First-principles data

- Zr(N(CH3)2)3Cp adsorbed on Al-terminated D023-ZrAl3(110): detailed balance with unit sticking on rev-vdW-DF2 (remark: this method missed its lab check on binding energies) common logarithm of the desorption rate coefficient k_des in s⁻¹ at 200 °C 5.0, common logarithm of the desorption rate coefficient k_des in s⁻¹ at 300 °C 7.8, common logarithm of the desorption rate coefficient k_des in s⁻¹ at 400 °C 9.8